First-principles data

PBEsol+D3 run on InGaS2 (C2/m) (remark: doubtful: it includes the strain energy of another functional's geometry) finished: energy of mixing from GaS and InS in the R-3m structure = 11.57 meV/atom